r2SCAN0 gives MgZn4Te3Se2 (P1) (remark: doubtful: it includes the strain energy of another functional's geometry) an energy relative to the composition-weighted average of MgZn4Se5 and MgZn4Te5 in their I-4 forms of 21.63 meV atom⁻¹.